formula; case; theory; remark; quadrupole coupling C_Q of ⁷¹Ga [MHz]; field-gradient asymmetry η
amorphous GaZnO_x (Ga/Zn = 2/1); Ga atom (bonded to 4 O at 1.82 to 1.91 Å), sample 5, generated by quenching, no defect introduced; DFT (r2SCAN); "such values missed their lab check; a learned potential made the glass"; 21.7; 0.50